{"formula": "titanium niobium aluminum nitride TiNbAlN", "sg": "P6̄m2", "xc": "DFT (r2SCAN)", "11 component of the elastic stiffness tensor in Voigt notation [GPa]": 316, "12 component of the elastic stiffness tensor in Voigt notation [GPa]": 121, "13 component of the elastic stiffness tensor in Voigt notation [GPa]": 111, "33 component of the elastic stiffness tensor in Voigt notation [GPa]": 336, "44 component of the elastic stiffness tensor in Voigt notation [GPa]": 139}
{"formula": "Fe4NiPt", "sg": "Pmmm", "xc": "DFT (r2SCAN)", "average atomic basin volume of iron from Bader analysis [Å^3]": 11.1, "average atomic basin volume of nickel from Bader analysis [Å^3]": 12.5, "average atomic basin volume of platinum from Bader analysis [Å^3]": 18.0}
{"formula": "C₈H₅NO₆", "sg": "C2/c", "xc": "r²SCAN with spin–orbit coupling", "valence-band spin splitting Δ_v [meV]": 0.00, "k-linear spin-splitting coefficient of the valence band [eV Å]": 0.00, "CB spin splitting [meV]": 0.00, "linear spin-splitting coefficient of the conduction band [eV Å]": 0.00}
{"formula": "Cu₂Au₃ intermetallic", "sg": "I4/mmm", "xc": "DFT (r2SCAN)", "ε_2^inter(0.5 eV)": 32, "ε_2^inter(0.75 eV)": 16, "ε_2^inter(1 eV)": 6.1, "ε_2^inter(1.25 eV)": 3.2, "ε_2^inter(1.5 eV)": 2.0, "ε_2^inter(2 eV)": 6.5}
{"formula": "Y₅CuBi₃ intermetallic", "sg": "P6̄2m", "xc": "r²SCAN+rVV10", "smallest copper–copper separation d_min [Å]": 2.75, "Y–Cu nearest-neighbor distance [Å]": 2.79, "Y–Bi nearest-neighbor distance [Å]": 3.14, "smallest yttrium–yttrium separation d_min [Å]": 3.21}
{"formula": "Sr₂Pd₂Pt intermetallic", "sg": "Immm", "xc": "DFT (r2SCAN)", "400–700 nm absorption cross section per volume of a sphere in water in the small-particle limit [μm²/μm³]": 16, "700–1350 nm absorption cross section per volume of a sphere in water in the small-particle limit [μm²/μm³]": 7.0}
{"formula": "BaCrS2", "sg": "P4/nmm", "xc": "DFT (r2SCAN)", "reflectance (λ = 450 nm) [%]": 20, "reflectance (λ = 550 nm) [%]": 18, "reflectance (λ = 633 nm) [%]": 16, "reflectance (λ = 650 nm) [%]": 15}
{"formula": "lanthanum copper aluminum sulfide LaCu₂AlS₄", "sg": "I222", "xc": "DFT (r2SCAN)", "average net Bader charge per La atom [e]": 1.97, "average net Bader charge per Cu atom [e]": 0.46, "average net Bader charge per Al atom [e]": 2.35, "average net Bader charge per S atom [e]": -1.31}
{"formula": "cerium oxide Ce₁₁O₂₀", "sg": "P1̄", "xc": "r²SCAN+U", "magnetisation μ_0M [T]": 0.10, "spin polarization of the density of states at the Fermi level [%]": 100}
{"formula": "CrCo₂Ni₉ intermetallic", "sg": "P4/mmm", "xc": "DFT (r2SCAN)", "ε_2^inter(0.5 eV)": 74, "ε_2^inter(0.75 eV)": 79, "ε_2^inter(1 eV)": 59, "ε_2^inter(1.25 eV)": 51, "ε_2^inter(1.5 eV)": 39, "ε_2^inter(2 eV)": 25}
{"formula": "6H-Ba₃EuRu₂O₉", "xc": "hybrid DFT (HSE06)", "calculated E_g (direct) [eV]": 1.21}
{"formula": "LaNi₂Zn₅ intermetallic", "sg": "Immm", "xc": "DFT (r2SCAN)", "spectral width of the indefinite-permittivity range [eV]": 0.00, "⟨ε_2^inter⟩ (800–2500 nm)": 53}